At the LDA level, intermetallic Rh3Ni3Ru2Al8 (P4mm, tetragonal) (remark: doubtful: it includes the strain energy of another functional's geometry) shows a formation energy of -0.86 eV per atom.

At the r²SCAN level, 1T-vanadium(IV) sulfide (under 6 GPa pressure) shows a density of states within about 0.2 eV of the Fermi level of 0.665 states/eV per atom and a mean Fermi velocity of 3.502 10⁵ m/s.

According to PET-OMat-S+D3(BJ) (machine-learned potential), potassium strontium mercury antimonide (KSrHgSb) (P-43m, cubic) has a lowest optical phonon at the zone centre (negative if imaginary) of 30.60 cm⁻¹.

At the r²SCAN level, intermetallic LuCuBi2 (P4/nmm, tetragonal) shows a density of states within about 0.2 eV of the Fermi level of 0.311 states/eV per atom.